Calculated properties

When KZrVF$_7$ [Pnna, no. 52] is calculated with DFT-HSE06, the high-frequency dielectric constant ε$_∞$ is 2.27, the refractive index (RI) is 1.51, the birefringence magnitude is 0.021, the normal-incidence reflectance below the band gap is 0.041 and the electronic polarisability is 9.99 Å³ per formula unit.
We ran DFT-HSE06 on GeNb(PO$_4$)$_3$ [R3c, no. 161] and found that its high-frequency dielectric constant ε$_∞$ is 2.95, its refractive index (RI) is 1.72, its birefringence magnitude is 0.034, its normal-incidence reflectance below the band gap is 0.070 and its electronic polarisability is 21.2 Å³ per formula unit.
We ran DFT-HSE06 on CaCu$_2$O$_3$ [Pmmn, no. 59] and found that its high-frequency dielectric constant ε$_∞$ is 4.65, its refractive index (RI) is 2.16, its birefringence magnitude is 0.648, its normal-incidence reflectance below the band gap is 0.134 and its electronic polarisability is 9.57 Å³ per formula unit.
We ran DFT-HSE06 on Ca$_6$PdO$_8$ [Fm$\bar{3}$m, no. 225] and found that its high-frequency dielectric constant ε$_∞$ is 3.65, its refractive index (RI) is 1.91, its birefringence magnitude is 0.000, its normal-incidence reflectance below the band gap is 0.098 and its electronic polarisability is 23.5 Å³ per formula unit.
When Na$_5$ReO$_6$ [C2/m, no. 12] is calculated with DFT-r2SCAN, the high-frequency dielectric constant ε$_∞$ is 3.38, the ionic contribution to the dielectric constant is 9.92, the refractive index (RI) is 1.84, the birefringence magnitude is 0.028, the normal-incidence reflectance below the band gap is 0.087 and the electronic polarisability is 15.0 Å³ per formula unit.
We ran DFT-HSE06 on Sr$_2$CuO$_2$(CO$_3$) [I4/m, no. 87] and found that its high-frequency dielectric constant ε$_∞$ is 3.50, its refractive index (RI) is 1.87, its birefringence magnitude is 0.128, its normal-incidence reflectance below the band gap is 0.092 and its electronic polarisability is 12.4 Å³ per formula unit.
When Cd$_2$Zn$_2$TeSe$_3$ [C2, no. 5] is calculated with DFT-HSE06, the high-frequency dielectric constant ε$_∞$ is 6.42, the refractive index (RI) is 2.53, the birefringence magnitude is 0.026, the normal-incidence reflectance below the band gap is 0.188 and the electronic polarisability is 32.7 Å³ per formula unit.
We ran DFT-HSE06 on Ba$_2$B$_2$O$_5$ [P2$_1$/c, no. 14] and found that its high-frequency dielectric constant ε$_∞$ is 2.75, its refractive index (RI) is 1.66, its birefringence magnitude is 0.085, its normal-incidence reflectance below the band gap is 0.061 and its electronic polarisability is 12.6 Å³ per formula unit.